The (11-20) surface of InScN2 in P3m1 (3.5 Å film) was studied in GGA-PBEsol, where its average nearest-neighbour interatomic distance equals 2.019 Å, its film thickness (nucleus to nucleus) equals 2.089 Å and its shortest nearest-neighbor distance equals 1.996 Å. A sheet of Mo3Se5S was studied in GGA-PBE, where its average nearest-neighbour interatomic distance equals 2.483 Å, its geometric thickness (center to center of the outermost atoms) equals 3.390 Å, its unit-cell edge length a equals 5.704 Å, its average distance from Se to its 3 nearest neighbors equals 2.541 Å and its average distance from S to its 3 nearest neighbors equals 2.409 Å. The (010) surface of ZrTiSi2 in Pmn21 (6.8 Å film) was studied in GGA-PBE, where its average nearest-neighbour interatomic distance equals 2.502 Å, its film thickness (nucleus to nucleus) equals 5.188 Å and its shortest nearest-neighbor distance equals 2.418 Å. Within LDA, the (001) face of C49-TiSi2 (thickness t = 7.1 Å) is found to have an average nearest-neighbour interatomic distance of 2.437 Å, a film thickness (nucleus to nucleus) of 5.498 Å and a shortest nearest-neighbor distance of 2.353 Å. Within GGA-PBE, the (11-20) surface of LaY in P3m1 (5.5 Å film) is found to have an average nearest-neighbour interatomic distance of 3.464 Å, a film thickness (nucleus to nucleus) of 3.741 Å and a shortest nearest-neighbor distance of 3.345 Å. A slab cut parallel to the (100) plane of MnAlGe (thickness ≈ 10 Å, Fe substituted for the outermost Mn) was studied in GGA-PBE, where its average nearest-neighbour interatomic distance equals 2.488 Å, its geometric thickness (center to center of the outermost atoms) equals 8.148 Å and its distance from a substituent to the closest unsubstituted atom of the slab equals 2.408 Å. A 2D slab of AlGa7Te4Se4 was studied in GGA-PBEsol, where its average nearest-neighbour interatomic distance equals 2.495 Å, its geometric thickness (center to center of the outermost atoms) equals 4.887 Å, its unit-cell edge length a equals 7.803 Å, its average distance from Ga to its 4 nearest neighbors equals 2.542 Å and its average distance from Al to its 4 nearest neighbors equals 2.475 Å. The (001) surface of FeGa3 in P42/mnm (16.5 Å film) was studied in GGA-PBE (remark: doubtful), where its average nearest-neighbour interatomic distance equals 2.399 Å, its film thickness (nucleus to nucleus) equals 16.24 Å and its shortest nearest-neighbor distance equals 2.340 Å. Within GGA-PBEsol, the (110) face of TaReS2Te2 in Imm2 (thickness t = 15.3 Å) is found to have an average nearest-neighbour interatomic distance of 2.479 Å, a film thickness (nucleus to nucleus) of 14.60 Å and a shortest nearest-neighbor distance of 2.312 Å. The (100) face of TiAsTe in Immm (thickness t = 7.1 Å) was studied in GGA-PBEsol, where its average nearest-neighbour interatomic distance equals 2.611 Å, its film thickness (nucleus to nucleus) equals 5.971 Å and its shortest nearest-neighbor distance equals 2.548 Å. Within GGA-PBEsol, the (001) face of RbSO2F in P2_1/m (thickness t = 6.8 Å) is found to have an average nearest-neighbour interatomic distance of 1.826 Å, a film thickness (nucleus to nucleus) of 4.896 Å and a shortest nearest-neighbor distance of 1.483 Å. Within GGA-PBE, the (001) surface of alpha-cristobalite SiO2 in P41212 (8.9 Å film) is found to have an average nearest-neighbour interatomic distance of 1.607 Å, a film thickness (nucleus to nucleus) of 8.123 Å and a shortest nearest-neighbor distance of 1.533 Å.